{"compound": "orthorhombic V2Ir2Ge7Si2", "space_group": "#44", "method": "HSE06", "magnetic moment [μB per atom]": 0.00}
{"compound": "tetragonal AgAuGa2Te4", "space_group": "#121", "method": "r2SCAN+rVV10", "volume [Å³ per atom]": 29.9}
{"compound": "Mn2GeSi", "space_group": "P21", "system": "gap: HSE06", "method": "Meep, on r2SCAN", "mask's difference in best focus between two pitches [nm]": 5.2, "contrast of the mask's dense lines [%]": 94.0}
{"compound": "tetragonal Zr2TiGeO8", "space_group": "#121", "method": "r2SCAN", "electronic permittivity by r2SCAN": 5.53}
{"compound": "hexagonal Sc4Nb5C4N5", "space_group": "#186", "method": "r2SCAN", "calculated band gap [eV]": 0.00}
{"compound": "tetragonal Mg2C", "space_group": "#136", "method": "r2SCAN", "shear modulus [GPa]": 59, "Young's modulus [GPa]": 144}
{"compound": "hexagonal Li11O6", "space_group": "#194", "method": "r2SCAN", "volume [Å³ per atom]": 8.1}
{"compound": "PbGa4S4", "space_group": "Pa-3", "system": "(110) surface", "method": "r2SCAN", "surface energy [J/m²]": 0.55}
{"compound": "orthorhombic Li2O", "space_group": "#62", "method": "r2SCAN", "bulk modulus [GPa]": 81, "measured": "bulk modulus = 188 GPa (anti-cottunite)"}
{"compound": "NiPtO2", "space_group": "Pmna", "method": "r2SCAN+U", "volume [Å³ per atom]": 11.9}
{"compound": "Na2PdSn", "space_group": "F-43m", "method": "r2SCAN+rVV10", "density [g/cm³]": 5.70, "energy above competing phases [meV/atom]": 94, "cohesive energy [eV/atom]": 2.79, "states at Fermi level [per eV per atom]": 0.43}
{"compound": "monoclinic Ni2VO4F", "space_group": "#14", "system": "temperature: 300", "method": "r2SCAN+U", "remark": "without scattering by spins", "lattice thermal conductivity in its best direction at 300 K by the Boltzmann equation in r2SCAN+U [W/(m K)]": 7.90, "mean lattice thermal conductivity with one isotope of each element at 300 K by the Boltzmann equation in r2SCAN+U [W/(m K)]": 6.45, "lattice thermal conductivity along a at 300 K by the Boltzmann equation in r2SCAN+U [W/(m K)]": 6.18, "lattice thermal conductivity along b at 300 K by the Boltzmann equation in r2SCAN+U [W/(m K)]": 5.17, "lattice thermal conductivity along c at 300 K by the Boltzmann equation in r2SCAN+U [W/(m K)]": 7.48}
{"compound": "tetragonal ZnBeGe2N4", "space_group": "#82", "method": "r2SCAN", "bulk modulus [GPa]": 197}
{"compound": "monoclinic Sc2InS4", "space_group": "#12", "system": "(201) face", "method": "r2SCAN", "surface energy [J/m²]": 0.46}
{"compound": "tetragonal KBa2V4Si2N11", "space_group": "#100", "system": "(110) face", "method": "r2SCAN", "ionization energy [eV]": 3.25}
{"compound": "triclinic Cs2AgSbSe4", "space_group": "#2", "method": "HSE06", "calculated least direct gap [eV]": 1.78, "calculated band gap with spin-orbit coupling [eV]": 1.74}
{"compound": "Ag3Sn2Ge3P6", "space_group": "I-43m", "system": "carriers: electrons", "method": "HSE06 with spin-orbit coupling where it matters, at 300 K", "density-of-states mass of the electrons in HSE06 [mₑ]": 0.77}
{"compound": "CrF2", "space_group": "P42/mnm", "system": "temperature: 300", "method": "HSE06", "share of the heat-carrying phonons' scattering that is by four-phonon collisions at 300 K by the Boltzmann equation in HSE06 [%]": 31.0, "free path beyond which half of the heat is carried at 300 K by the Boltzmann equation in HSE06 [nm]": 10.8}
{"compound": "epsilon-Lu2S3", "system": "temperature: 300", "method": "Boltzmann equation in r2SCAN", "mean lattice thermal conductivity in r2SCAN at 300 K [W/(m K)]": 6.6, "lattice thermal conductivity in its worst direction at 300 K by the Boltzmann equation in r2SCAN [W/(m K)]": 6.02, "ratio of the best direction's lattice thermal conductivity to the worst's at 300 K by the Boltzmann equation in r2SCAN": 1.27, "mean width of the phonons, as a share of their frequency, at 300 K by the Boltzmann equation in r2SCAN [%]": 1.70, "share of the lattice thermal conductivity that is tunnelling between modes at 300 K by the Boltzmann equation in r2SCAN [%]": 2.01}
{"compound": "hexagonal Si8H3Br3", "space_group": "#173", "method": "r2SCAN", "shear modulus [GPa]": 22, "Young's modulus [GPa]": 51}
{"compound": "orthorhombic Ba2Bi2O", "space_group": "#49", "method": "r2SCAN", "density [g/cm³]": 6.15, "energy above competing phases [meV/atom]": 180, "cohesive energy [eV/atom]": 3.72, "states at Fermi level [per eV per atom]": 0.407}
{"compound": "rhombohedral SrThAs2", "space_group": "#166", "system": "temperature: 300, grain: 50", "method": "r2SCAN+rVV10", "lattice thermal conductivity along c at 300 K by the Boltzmann equation in r2SCAN [W/(m K)]": 6.07, "share of the lattice thermal conductivity in r2SCAN with dispersion forces at 300 K that is left in grains of 50 nm [%]": 52}
{"compound": "Ba2RuC18H18Cl6", "space_group": "P-1", "method": "r2SCAN+rVV10", "shear modulus [GPa]": 33, "Young's modulus [GPa]": 81}
{"compound": "cubic Nb6GaAs", "space_group": "#200", "method": "r2SCAN+rVV10", "calculated band gap [eV]": 0.00}
{"compound": "tetragonal Cs4VSe4", "space_group": "#142", "system": "(001) face", "method": "r2SCAN", "surface energy [J/m²]": 0.19}
{"compound": "K2Au3", "space_group": "Immm", "method": "r2SCAN", "magnetic moment [μB per atom]": 0.00}
{"compound": "tetragonal PaSn4", "space_group": "#123", "method": "PBEsol", "bulk modulus [GPa]": 80}
{"compound": "cubic Fe2O3", "space_group": "#206", "method": "r2SCAN+U", "formation energy [eV per atom]": -1.66, "measured": "Fe2O3 (haematite, R-3c): formation enthalpy = -824.2 kJ/mol (298.15 K)"}
{"compound": "rhombohedral Li2Ge2Te3", "space_group": "#166", "method": "r2SCANh", "calculated band gap [eV]": 1.54}
{"compound": "Cs4Cd2GeSiTe8", "space_group": "Pca21", "system": "(101) surface", "method": "r2SCAN+rVV10", "surface energy [J/m²]": 0.33}
{"compound": "Ba3MgTe2S3", "space_group": "P63/m", "system": "temperature: 600, bands: hse06, carriers: electrons, doping: 19", "method": "strained cells' levels (r2SCAN, without spin-orbit coupling)", "electrons' deformation potential [eV]": 3.1}
{"compound": "monoclinic ordered Cs0.25K0.75FeSiO4", "space_group": "#4", "method": "r2SCAN+U+rVV10", "largest longitudinal piezoelectric stress coefficient [C/m²]": 1.97}